Computed values

[HSE] Na5Co2O5 (C2/c, No. 15): max. abs. magnetic moment per Co atom (within atomic spheres) = 2.80 Bohr magnetons, max. abs. magnetic moment per O atom (within atomic spheres) = 0.30 Bohr magnetons
[HSE] K2Fe(HPO4)(H2PO4)F2 (P21, No. 4): max. abs. magnetic moment per Fe atom (within atomic spheres) = 4.11 Bohr magnetons
[HSE] FeGa2(PO4)3 (C2, No. 5): max. abs. magnetic moment per Fe atom (within atomic spheres) = 3.90 Bohr magnetons, max. abs. magnetic moment per O atom (within atomic spheres) = 0.11 Bohr magnetons
[HSE] CsBa2CoO4 (Cmcm): max. abs. magnetic moment per Co atom (within atomic spheres) = 2.79 Bohr magnetons, max. abs. magnetic moment per O atom (within atomic spheres) = 0.27 Bohr magnetons